Computed values

We ran r2SCAN with HSE06 band edges on Li_Mg in orthorhombic MgCaGe (#62) (remark: Its formation energy is below zero at every Fermi level, so either the crystal takes up this defect in bulk, or a competing phase that would limit it isn't listed) and found that its trap level Et − Ev (0/-) is 0.01 eV and its trap depth Ec − Et (0/-) is 0.28 eV.